compound  system  functional  remark  result
gaseous SnMe(vinyl)  name: methyl(vinyl)tin  ωB97X-D3(BJ)  -  length of the shortest bond between central Sn and ligand C 2.156 Å; longest Sn–C distance from the central atom to a ligand 2.177 Å; bond angle ∠(C–Sn–C) 94 deg
gaseous SnMe3(OiPr)⁻  doublet, anion of: isopropoxotrimethyltin  ωB97X-D3(BJ)  the ion is at best metastable  length of the shortest bond between central Sn and ligand C 2.173 Å; longest Sn–C distance from the central atom to a ligand 2.279 Å; r(Sn-O) 2.176 Å; smallest C–Sn–C bond angle 96 deg; widest C–Sn–C angle 104 deg; minimum C-Sn-O angle 89 deg